Computed values

formula	space group	functional	remark	energy of mixing from LaRh2Zn3 and LaRh2In3 in the P6/mmm structure [meV/atom]
La2Rh4ZnIn5	Cmmm, #65	HSE06	doubtful: the cell and its end members may not have kept one structure	0.862